Computed values

## α-aluminum(III) oxide, C_{O}-N_{O} complex, charge +2, spin 1/2, about C1 symmetry, nucleus: Al with 5 O at 1.84 to 1.99 Å and 1 C at 2.15 Å, 2.15 Å from the atom with the most spin
r²SCAN on HSE06 geometries results
quadrupole coupling eQVzz/h of ²⁷Al: 4.73 MHz
net spin on the atom (in its Voronoi cell): 0.029 electrons